First-principles data

Q: What does HSE06 give for the Nb<sub>Ti</sub><sup>0</sup> defect in TiTaNb<sub>2</sub>N<sub>4</sub> in P4mm (32-atom host supercell, chemical potentials taken from the elemental phases) (remark: doubtful: it includes the strain energy of another functional's geometry)?
A: The defect formation enthalpy ΔH<sub>f</sub> is 1.2 eV.

Q: What does EV93 give for neutral interstitial vanadium in Hf<sub>3</sub>Zr<sub>3</sub>VBi<sub>2</sub> in P31m (supercell of 27 atoms) (remark: doubtful: the average over energy may be far from the value at the Fermi level itself, and can even change the other way)?
A: The mean density of states in a window of roughly ±0.4 eV centred on E<sub>F</sub> is 0.847 states/eV per atom.

Q: What does r2SCAN+SOC give for the V<sub>Sr</sub><sup>0</sup> defect in SrCa<sub>3</sub>Zn<sub>2</sub> in P4mm (supercell of 24 atoms)?
A: The mean density of states in a window of roughly ±0.4 eV centred on E<sub>F</sub> is 0.835 states/eV per atom.

Q: What does HISS give for LaY<sub>14</sub>Zr in P4/mmm?
A: The mean density of states in a window of roughly ±0.4 eV centred on E<sub>F</sub> is 1.379 states/eV per atom.